| Formula | Case | Functional | Remark | Result |
|---|---|---|---|---|
| amorphous Si3N4 with 4.3 NH2 and 4.3 NH per nm² | (tert-butylimido)tris(dimethylamido)tantalum adsorbed, 1.16 nm² cell, gas at 10 Pa | transition-state theory on ωB97M-V//r2SCAN+rVV10 | not checked against measurements; crowded by its periodic images; one patch of a glass that a learned potential made; the slab has a lower form | log10 of the equilibrium fractional coverage of the molecular (non-dissociated) precursor state at 250 °C, ignoring its reactions -4.0 |
| Si(100)-(2×1), with one H on each dimer atom | reaction Si-H* + Mo(PhEt)2 → Si-Mo(PhEt)(PhEt·H)* (Mo(PhEt)2 = bis(ethylbenzene)molybdenum), 1.18 nm² cell, gas at 10 Pa | transition-state theory on optB88-vdW//r2SCAN+rVV10 | r2SCAN+rVV10 missed its lab check on sticking probabilities; a lower path may exist; a structure isn't fully relaxed; an electron probably moves on adsorption; crowded by its periodic images; the saddle may be that of another motion | log10 of the forward rate per site in s⁻¹ at 250 °C, ignoring the reverse reaction -6.0 |
| amorphous InGaZnO₄ generated with a cooling rate of 270 K/ps | Zn atom (bonded to 4 O; 3.99 Å from the defect) at an O vacancy (charge 0; the missing O was bonded to 1 In and 2 Ga; nearest metals Ga at 1.4 Å, Ga at 1.5 Å, In at 2.3 Å, In at 3.3 Å and In at 3.7 Å) | LAK on r2SCAN geometries | such values missed their lab check; a learned potential made the glass; includes a lasting rearrangement of the glass | ⁶⁷Zn quadrupole coupling C_Q (eQV_zz/h) 34.0 MHz |
| a-SiO₂ with an OH site density of 4.1 sites/nm² | reaction O-[C3H9Si]* + InMe3 → O-InMe2* + [C3H9Si]Me (InMe3 = trimethylindium) at a full inhibitor layer of (dimethylamino)trimethylsilane (bound by SiMe3(NMe2) + H* → SiC3H9* + C2H7N; 2.8 per nm²), less one molecule per cell,, surface cell area 1.45 nm² | ωB97M-V//r2SCAN+rVV10 | not checked against measurements; one patch of a glass that a learned potential made; the slab has a lower form | TS energy relative to separated reactants 1.41 eV; surface reaction barrier starting from the adsorbed state 2.15 eV; reaction energy from the separated reactants to the adsorbed products -0.46 eV; energy of the separated products relative to the separated reactants 0.15 eV |